DFT results

crystal & symmetry & system & theory & formation energy [eV] \\
\hline
monoclinic AlAs6Ga3In2 & Cm & neutral Ga antisite on the In site (site 1 of 2), 36-site supercell, all Δμ = 0 relative to the elemental phases & r2SCAN & -0.23 \\